formula & space group & functional & remark & result & lab value \\
\hline
cubic spinel zinc orthosilicate & - & r2SCAN meta-GGA & - & density 5.482 g/cm3; average distance from each atom to its closest neighbor 1.785 Å; cell length a 8.143 Å; mean distance between the silicon site and the 4 closest atoms 1.660 Å & Zn2SiO4 (willemite, R-3): density 3.9 g/cm³ \\
orthorhombic BiCd$_2$Li$_4$Mg$_2$Sb$_3$ & Fmm2 & r2SCAN meta-GGA & - & density 4.842 g/cm3; average distance from each atom to its closest neighbor 2.884 Å; cell length a 9.475 Å; unit-cell edge length b 9.476 Å; lattice parameter c 13.38 Å; average nearest-neighbor distance around Bi (CN = 8) 2.929 Å & - \\
trigonal Pb$_2$Se$_3$Zn & P$\bar{3}$m1 & r2SCAN meta-GGA & - & density 7.749 g/cm3; average distance from each atom to its closest neighbor 2.897 Å; cell length a 4.138 Å; lattice parameter c 10.35 Å; mean distance between the zinc site and the 6 closest atoms 2.756 Å & - \\
rhombohedral CdMg$_4$S$_2$Se$_3$ & R3m & r2SCAN meta-GGA & - & density 3.347 g/cm3; average distance from each atom to its closest neighbor 2.507 Å; cell length a 4.155 Å; lattice parameter c 50.83 Å; mean distance between the magnesium site and the 4 closest atoms 2.536 Å & - \\
monoclinic Ag$_2$HgOSiTe$_3$ & Cm & HSE06 hybrid DFT & - & density 6.062 g/cm3; average distance from each atom to its closest neighbor 2.294 Å; cell length a 9.406 Å; unit-cell edge length b 8.572 Å; lattice parameter c 7.164 Å; conventional-cell β 126.9 ° & - \\
YMnIr$_2$Al & No. 119 & r2SCAN meta-GGA & not the ground state & density 10.26 g/cm3; average distance from each atom to its closest neighbor 2.643 Å; cell length a 3.977 Å; lattice parameter c 11.36 Å; mean distance between the manganese site and the 8 closest atoms 2.672 Å & - \\
Ti4AuZn & P4/mmm & r2SCAN meta-GGA & - & density 7.611 g/cm3; average distance from each atom to its closest neighbor 2.778 Å; cell length a 3.035 Å; lattice parameter c 10.75 Å; mean distance between the gold site and the 8 closest atoms 2.843 Å & - \\
tetragonal Co$_2$Mg$_2$Y & I4/mmm & r2SCAN meta-GGA & - & density 4.419 g/cm3; average distance from each atom to its closest neighbor 2.561 Å; cell length a 4.090 Å; lattice parameter c 11.47 Å; average first-shell bond length around the Co site 2.137 Å & - \\
vacancy-ordered double perovskite caesium hexachloroplumbate(IV) & - & HSE06 hybrid DFT & - & density 3.691 g/cm3; average distance from each atom to its closest neighbor 2.811 Å; cell length a 10.73 Å; mean distance between the lead site and the 6 closest atoms 2.530 Å & a = 10.42 Å (K2PtCl6 type) \\
tetragonal HfIr$_2$Y & P4/mmm & GGA-PBEsol & - & density 14.82 g/cm3; average distance from each atom to its closest neighbor 2.827 Å; cell length a 3.190 Å; lattice parameter c 7.179 Å; mean distance between the yttrium site and the 14 closest atoms 3.141 Å & - \\
cubic MoNbPdZr & F$\bar{4}$3m & r2SCAN meta-GGA & - & density 9.194 g/cm3; average distance from each atom to its closest neighbor 2.830 Å; cell length a 6.536 Å; mean distance between the palladium site and the 8 closest atoms 2.830 Å & - \\
tetragonal AlBaLiSb$_2$ & I$\bar{4}$m2 & r2SCAN meta-GGA & - & density 4.889 g/cm3; average distance from each atom to its closest neighbor 2.942 Å; cell length a 4.395 Å; lattice parameter c 14.59 Å; mean distance between the aluminum site and the 8 closest atoms 2.932 Å & - \\
orthorhombic Ag$_2$CuIn & Pmmm & GGA-PBEsol & - & density 9.960 g/cm3; average distance from each atom to its closest neighbor 2.821 Å; cell length a 3.916 Å; unit-cell edge length b 4.063 Å; lattice parameter c 4.130 Å; mean distance between the indium site and the 12 closest atoms 2.855 Å & - \\
tetragonal O$_6$ScSr$_2$Ta & P4/mmm & HSE06 hybrid DFT & - & density 6.226 g/cm3; average distance from each atom to its closest neighbor 2.153 Å; cell length a 5.731 Å; lattice parameter c 4.037 Å; mean distance between the strontium site and the 12 closest atoms 2.863 Å & - \\
Mo2Ir & P-6m2 & GGA-PBEsol & - & density 14.28 g/cm3; average distance from each atom to its closest neighbor 2.727 Å; cell length a 2.748 Å; lattice parameter c 13.67 Å; mean distance between the molybdenum site and the 12 closest atoms 2.775 Å & - \\
VMo & Pm-3m & r2SCAN meta-GGA & - & density 8.508 g/cm3; average distance from each atom to its closest neighbor 2.651 Å; average nearest-neighbor distance around Mo (CN = 8) 2.651 Å; average nearest-neighbor distance around V (CN = 8) 2.651 Å & - \\